Computed values

r²SCAN gives In3Ga2As5 [C2] a crystal density of 5.474 g cm⁻³, an avg. NN distance r$_{NN}$ of 2.514 angstrom, a lattice constant a of 13.21 angstrom, a lattice parameter b of 5.934 angstrom, a lattice parameter c of 9.349 angstrom and a β (conventional cell) of 134.7 degrees.
r2SCAN+rVV10 predicts that Sn3Ti2Se7Te3 [P3m1] has a crystal density of 5.775 g cm⁻³, an avg. NN distance r$_{NN}$ of 2.704 angstrom, a lattice constant a of 3.802 angstrom and a mean distance between the tin site and the 6 closest atoms of 2.773 angstrom.
r²SCAN gives MnIr$_5$V$_2$ [Amm2] (remark: doubtful) a crystal density of 16.85 g cm⁻³, an avg. NN distance r$_{NN}$ of 2.655 angstrom, a lattice constant a of 4.347 angstrom, a lattice parameter b of 5.447 angstrom, a lattice parameter c of 9.305 angstrom and a mean distance between the vanadium site and the 12 closest atoms of 2.690 angstrom.
GGA-PBEsol gives Fe6InGa3Al2 [Cm] a crystal density of 7.764 g cm⁻³, an avg. NN distance r$_{NN}$ of 2.543 angstrom, a lattice constant a of 7.612 angstrom, a lattice parameter b of 7.227 angstrom, a lattice parameter c of 5.860 angstrom and a β (conventional cell) of 108.9 degrees.
r²SCAN gives Sr4Ru2CoNiSi4 [Aem2] a crystal density of 4.476 g cm⁻³, an avg. NN distance r$_{NN}$ of 2.605 angstrom, a lattice constant a of 8.119 angstrom, a lattice parameter b of 8.103 angstrom and a lattice parameter c of 17.65 angstrom.
r²SCAN predicts that Ti2Ni4CdGa [P4/mmm] has a crystal density of 8.037 g cm⁻³, an avg. NN distance r$_{NN}$ of 2.550 angstrom, a lattice constant a of 4.196 angstrom, a lattice parameter c of 6.016 angstrom and a mean distance between the cadmium site and the 14 closest atoms of 2.791 angstrom.
GGA-PBEsol predicts that FeHf$_2$Ge [Cmcm] has a crystal density of 12.31 g cm⁻³, an avg. NN distance r$_{NN}$ of 2.610 angstrom, a lattice constant a of 3.327 angstrom, a lattice parameter b of 19.08 angstrom, a lattice parameter c of 4.127 angstrom and a mean distance between the germanium site and the 2 closest atoms of 2.512 angstrom.
r²SCAN predicts that Pt2SiGe2 [R3m] has a crystal density of 8.979 g cm⁻³, an avg. NN distance r$_{NN}$ of 2.383 angstrom, a lattice constant a of 3.953 angstrom, a lattice parameter c of 46.20 angstrom and a mean distance between the platinum site and the 4 closest atoms of 2.452 angstrom.
r²SCAN predicts that silver aluminium telluride [Amm2] has a crystal density of 5.197 g cm⁻³, an avg. NN distance r$_{NN}$ of 2.649 angstrom, a lattice constant a of 8.912 angstrom, a lattice parameter b of 8.847 angstrom and a lattice parameter c of 12.64 angstrom.
r²SCAN predicts that Pb2SnCdTe4 [R3m] (R3m order with 20% unlike pairs) has a crystal density of 7.391 g cm⁻³ and an avg. NN distance r$_{NN}$ of 3.163 angstrom.
r²SCAN predicts that ZnAuLaSb$_2$ [P3m1] has a crystal density of 7.684 g cm⁻³, an avg. NN distance r$_{NN}$ of 2.787 angstrom, a lattice constant a of 4.607 angstrom, a lattice parameter c of 7.581 angstrom and a mean distance between the Sb site and its first-shell neighbors of 2.961 angstrom.
r²SCAN predicts that ordered Sc$_{0.125}$Al$_{0.75}$Ga$_{0.125}$N [P3m1] has a crystal density of 3.666 g cm⁻³, an avg. NN distance r$_{NN}$ of 1.906 angstrom, a lattice constant a of 3.157 angstrom, a lattice parameter c of 20.39 angstrom and a mean distance between the aluminum site and the 4 closest atoms of 1.906 angstrom.